| Formula | Symmetry | Case | Theory | Remark | Result |
|---|---|---|---|---|---|
| orthorhombic ordered Hg₀.₅Cd₀.₅S₀.₇₅Se₀.₂₅ | Pmm2, #25 | - | MACE-MPA-0 (machine-learned potential) | - | volume 27.7 Å3/atom |
| tetragonal Sn₂IrRhBa | I-4m2, #119 | - | mBEEF | - | DOS near EF (about ±0.2 eV) 0.354 states/eV per atom |
| cubic InAg₇ | Fm-3m, #225 | - | rVV10 | doubtful: it includes the strain energy of another functional's geometry | formation energy per atom 0.00 eV atom⁻¹ |
| hexagonal RuHfGe | P-6m2, #187 | - | PBEsol+DMFT | - | largest persistent d-electron local moment in the paramagnet 0.012 Bohr magnetons; instantaneous d-shell moment (maximum over sites) 1.473 Bohr magnetons; quasiparticle mass renormalisation 1.060 |
| Sc3RuIr2Al3 | P-62m | -3.6% uniaxial strain along [0001] | DFT (r2SCAN) | - | a 7.410 Å; c-axis lattice parameter 3.116 Å; density 7.859 g/cc; nearest-neighbor distance averaged over all atoms 2.665 Å; shortest Sc–neighbor distance in the first coordination shell 2.772 Å; d_max from Sc to its first coordination shell 3.116 Å |
| trigonal Zr₄VS₆Se₄ | P3m1, #156 | - | PBEsol+DMFT | - | largest persistent d-electron local moment in the paramagnet 1.245 Bohr magnetons; instantaneous d-shell moment (maximum over sites) 2.048 Bohr magnetons; quasiparticle mass renormalisation 2.175 |
| orthorhombic SnPbS₂ | Amm2, #38 | in the PbSnSe₂ lattice | optB86b-vdW | - | effective mass of electrons 0.18 m_e |
| Sr2AgO2Cl | R-3m | - | HSE06+BSE | - | binding energy of the lowest Q = 0 exciton 1.272 eV; energy of the first bright exciton 3.647 eV; lowest photon energy hν with α ≥ 10 μm⁻¹ 3.690 eV; reflectance at 589 nm 11.78 %; real part of the complex refractive index at 589 nm 2.045 |
| monoclinic Sn₃In₅AuNi₃ | Cm, #8 | - | hybrid DFT (HSE06) | - | computed E_gap 0.00 eV |
| Sc3GaAl4N8 | Cm | -1% biaxial strain in the (010) plane | GW (G₀W₀@r2SCAN) | - | computed E_gap 4.52 eV |
| rhombohedral SnIn₂FeO₆ | R-3, #148 | spins antiparallel between neighbouring (10-11) planes | DFT (r2SCAN) | doubtful: the cells may be in different spin or electronic states, so their differences needn't come from the stated change | DOS near EF (about ±0.4 eV) 0.160 states/eV per atom; E − EFM (reference started ferromagnetic) -166.3 meV per Fe atom |
| Fe3CuO | Pm-3m | - | PET-OMat-S (machine-learned potential) | - | GH 21.32 GPa; Hill-averaged Young's modulus 59.04 GPa; C11 109.3 GPa; C12 73.05 GPa; C44 23.77 GPa; polycrystalline Poisson's ratio ν (Hill average) 0.384 |